Simulation summary

[r2SCAN+D3(BJ)] hexagonal Ti4SbN2S (space group P-6m2), (11-20) face, 4.8 Å slab: surface energy σ = 1.92 J/m^2
[DFT (PBEsol)] Ca3STe2 (space group P63/mmc): calculated width of the largest electronic gap close to EF = 1.386 eV, calculated energy of the lowest unoccupied state relative to the highest occupied state = 1.386 eV